- Mg2GeO4 [Imma], Mg on Ge's site: r2SCAN with HSE06 band edges (-/2-) double acceptor level above the valence band 2.57 eV, (-/2-) double acceptor level below the conduction band 2.36 eV